Simulation summary

When the reaction PH3(g) → PH2* + H* (dissociative adsorption; PH2 goes to the Si rest atom and H to the Si adatom) at an adatom and the nearest rest atom (bare Si and bare Si) on clean Si(111)-2×2 with adatoms (1.54 nm² cell) is calculated with r2SCAN+rVV10, the product-state bond length of the newly formed P–Si bond is 2.27 Å and the product-state bond length of the newly formed H–Si bond is 1.50 Å. We ran r2SCAN+rVV10 on the reaction PH3(g) → PH2* + H* (dissociative adsorption) at the two atoms of one dimer (bare Si and bare Si) on clean Ge(001)-2×1 whose outermost atomic layer is Si (2.56 nm² cell) and found that its product-state bond length of the newly formed P–Si bond is 2.27 Å and its product-state bond length of the newly formed H–Si bond is 1.49 Å.